Simulation summary

DFT-r2SCAN gives Sr3IrO6 (P21/c) an elongation of the equilibrium crystal habit of 1.02, a percentage of total facet area from the dominant form in the equilibrium morphology of 23 %, a mean surface energy of the equilibrium morphology of 1.12 J m-2, a nanoparticle formation energy (size 5 nm) of -2.161 eV atom⁻¹ and a sphericity Ψ of the equilibrium particle shape of 0.94.
DFT-HSE06 gives As₂CaPbZn (P3̄m1) a computed minimum vertical gap between the valence and conduction bands of 0.50 eV.
DFT-r2SCAN predicts that the (211) surface plane of Ge₇Ir₂Ru (I4/mmm) has a surface energy per unit area of 1.1 J m-2.
DFT-PBEsol predicts that the (331) surface plane of La₄MgNi (F4̄3m) (without spin polarization) has a surface energy per unit area of 0.9 J m-2.
DFT-r2SCAN predicts that C₂NSc₂Ta (P3̄m1) has a magnetization M of 0.0 μB per atom.
DFT-r2SCAN predicts that the (211) surface of ZrGe7O16 (I-4) (remark: may be polar) has a surface energy per unit area of 1.2 J m-2.
DFT-r2SCAN predicts that Al₂BaCu₃ (Cmmm) has a modulus of elasticity in shear of 31 GPa and a Young's modulus (Y) of 81 GPa.
derived from HSE06, and from the study of self-trapping (r2SCAN, with the carrier's self-interaction removed), with any spin-orbit correction gives CsNO₂ (P3₁21) a computed bandgap with any SOC correction, minus the depth of the hole polaron level of 1.38 eV.
DFT-r2SCAN predicts that the (0001) surface of Ti2NS2 (R-3m) has a work function Φ of 5.9 eV.
r2SCAN+U gives Mg10Ni3O16 (C2/m) a modulus of elasticity in shear of 104 GPa and a Young's modulus (Y) of 253 GPa.
vdW-DF-cx gives the (0001) surface of Sb7Te (R3m) a surface energy per unit area of 0.3 J m-2.
DFT-HSE06 gives F₆MgSi (R3̄) a computed minimum vertical gap between the valence and conduction bands of 10.45 eV.
r2SCAN+rVV10 predicts that Ca₃MgTe₄ (R3̄m) has an E_form of -1.7 eV atom⁻¹.
DFT-PBEsol predicts that a neutral indium vacancy defect (VIn) in AlInRhZr₇ (P4/mmm) has a vacancy-induced change in total magnetic moment of 0.00 μB.
r2SCAN+rVV10 predicts that the (10-1) surface of Cs5RbPtTe2 (Pm) has a surface energy per unit area of 0.3 J m-2.
DFT-r2SCAN predicts that LiMn31Si8B12 (Pm) (remark: the magnetic order is undecided) has a magnetization M of 1.6 μB per atom.